We ran rev-vdW-DF2 on trigonal Zr2Pt3S5Se5 (space group P3m1) and found that its mean atomic volume is 21.5 A^3/atom.
We ran PET-MAD-S 1.6 (machine-learned potential) on Cd2Zn5S4Se3 (space group R3m) and found that its E_f is -0.88 eV/atom.